Simulation summary

Within LDA, Pb2SSe (P4mm) (remark: doubtful: it includes the strain energy of another functional's geometry) is found to have a ΔHf of -0.54 eV per atom.